With r²SCAN, we obtain for In2LaLuO6 in R32, No. 155 a volume of 13.5 Å³/atom.